Mg₂PdIn₈ (#123); r²SCAN; ΔEf: -0.2 eV/atom
Nb₂W₆Mo₃ (#12); r²SCAN; ε1 at 633 nm: -2.5; imaginary part of the dielectric function at 633 nm: 27
TiAu₃Al₂ (#194); r²SCAN; Vzz(Ti): -2.14 ×10²¹ V/m²; EFG asymmetry (Ti): 0.10; magnitude of e²qQ/h at the Ti site: 12.8 MHz; highest Ti NQR frequency: 2.73 MHz; Vzz(Al): 2.33 ×10²¹ V/m²; EFG asymmetry (Al): 0.04
Mg₂PdPt (#139); r²SCAN; average Bader volume per Mg atom: 5.3 Å3; average Bader volume per Pd atom: 23.1 Å3; average Bader volume per Pt atom: 28.5 Å3